{"compound": "(100) orthorhombic GaAl2As3 surface", "space_group": "Pmn21", "system": "10.0 Å film", "method": "HISS", "remark": "doubtful: it includes the strain energy of another functional's geometry", "specific surface energy [J/m^2]": 0.9}